Interstitial Rh in β-Si3N4 (P63/m) (charge 0, spin 1/2, about C1 symmetry, nucleus: N with 3 Si at 1.74 to 1.76 Å and 1 Rh at 2.43 Å, 2.43 Å from the atom with the most spin) was studied in HSE, where its principal ¹⁴N hyperfine value (smallest in size) equals 1.88 MHz, its principal ¹⁴N hyperfine value (middle in size) equals 2.04 MHz, its principal ¹⁴N hyperfine value (largest in size) equals 5.32 MHz and its core-polarization part of the isotropic ¹⁴N hyperfine coupling equals -0.70 MHz.
Within HSE, Ru on Al's site in wurtzite AlN (P63mc) (charge -1, spin 1, about C3v symmetry, nucleus: N with 3 Al at 1.82 to 1.85 Å and 1 Ru at 2.12 Å, 2.12 Å from the atom with the most spin, mean of 3 alike) (remark: the ground state is unsure) is found to have a principal ¹⁴N hyperfine value (smallest in size) of 0.81 MHz, a principal ¹⁴N hyperfine value (middle in size) of 4.71 MHz, a principal ¹⁴N hyperfine value (largest in size) of 5.16 MHz and a core-polarization part of the isotropic ¹⁴N hyperfine coupling of -1.91 MHz.